Simulation summary

Q: What does HSE06 give for Cd2GeSe4(101) in I-42m (slab thickness = 21.0 Å)?
A: The computed bandgap energy is 2.30 eV.